| Formula | Space group | Case | Method | Remark | Result |
|---|---|---|---|---|---|
| ordered Ge0.5Si0.5O2 | P2_1 | - | PBEsol | - | static dielectric constant 5 |
| C6NbTa2Ti3 | P2/m | - | SCAN | doubtful: it includes the strain energy of another functional's geometry | formation energy -0.9 eV/atom |
| HfN2W | P-6m2 | - | PBEsol | - | volume 11 Å³/atom |
| ordered Sn0.5Ge0.5Se | Pmc2_1 | neutral missing Sn atom, 32-atom simulation cell, with respect to the elemental phases | LDA | doubtful: it includes the strain energy of another functional's geometry | formation energy 2.0 eV |
| In5GaN6 | Pmm2 | Se substituting for N (site 2 of 4), 1 in 12 | PBE | - | lattice constant a 3.572 Å; lattice constant b 10.85 Å; lattice constant c 5.033 Å; mean distance from the doped site to its 4 nearest neighbours 2.592 Å; change in volume per atom 6.183 % |
| AlGa4InP6 | P1 | neutral missing Ga atom (site 3 of 4), 24-atom simulation cell, with respect to the elemental phases | PW91 | doubtful: it includes the strain energy of another functional's geometry | formation energy 3.9 eV |
| α-lanthanum dicarbide | - | - | LDA | - | density of states within about 0.2 eV of the Fermi level 0.302 states/eV per atom; mean Fermi velocity 8.468 10⁵ m/s |
| N3NbTi2 | P-1 | neutral missing Nb atom, 24-atom host supercell | LDA | - | mean outward shift of the defect site's first shell of neighbours 0.024 Å; largest shift of a host atom 0.110 Å |
| HfZrSi2C4 | Cm | - | PBE0@PBE | - | theoretical band gap 1.8 eV |
| Co5Ni(001) slab | P2/m | 6.0 Å thick film | PBEsol | - | mean distance to the nearest neighbour 2.421 Å; distance between the film's outermost nuclei 3.939 Å; shortest distance between two atoms 2.420 Å |
| HfScSi | P6_3/mmc | - | PBEsol | - | density of states within about 0.2 eV of the Fermi level 0.972 states/eV per atom |
| magnesium orthostannate(100) slab | Pbam | 5.2 Å thick film | HSE06 | - | theoretical smallest direct gap 3.631 eV |
| ordered AlSe0.75S0.25 | P3m1 | substitutional Cd impurity at the Al site (site 2 of 4), site fraction 1/16 | PBE+D3(BJ) | doubtful | substitution energy 1.3 eV |
| Co2Ge2Nd(101) slab | I4/mmm | 7.3 Å thick film | PBEsol | not the ground state | net magnetic moment 0.7 μB/atom |
| AsGaIn2Sb2(010) slab | Cm | 6.7 Å thick film | HSE06+D3(BJ) | - | electron affinity 4.2 eV |
| PdSSe | Pca2_1 | - | rev-vdW-DF2 | - | lattice constant a 5.772 Å; lattice constant b 5.676 Å; lattice constant c 7.430 Å |
| NbO10Ta2V | Pm | - | PBE | doubtful | mean electron effective mass 1.83 m_e |
| AlNaSi | Cmme | neutral Na self-interstitial, 24-atom supercell at -1% equibiaxial strain parallel to (110), pure elements as reservoirs | MACE-MPA-0 (machine-learned potential) | doubtful | formation energy 1.0 eV |
| Al2Si | P-3m1 | neutral Al-on-Si antisite, 27-atom host supercell | LAK | - | density of states within about 0.4 eV of the Fermi level 0.364 states/eV per atom |
| yttrium orthoaluminate | Imma | substitutional Cd impurity at the Y site, site fraction 1/8 | r2SCAN | - | substitution energy 8.5 eV |
| D019 Co3Mo(10-10) slab | P6_3/mmc | 8.8 Å thick film | RPBE | - | density of states within about 0.2 eV of the Fermi level 0.914 states/eV per atom; spin polarisation near the Fermi level -42.54 %; largest spin moment on one atom 1.517 μB |
| CoRhAl2 | P4/mmm | (110) surface, 6.2 Å film | optB88-vdW | - | theoretical band gap 0.0 eV |
| GeHfO8SiSn | Imm2 | - | SevenNet-l3i5 (machine-learned potential) | - | volume 11 Å³/atom |
| Fe2Ni3 | - | (100) film, about 7 Å thick ({211} on the underlying cubic axes) | PBEsol | - | density of states within about 0.2 eV of the Fermi level 1.135 states/eV per atom; spin polarisation near the Fermi level -70.71 %; largest spin moment on one atom 2.835 μB |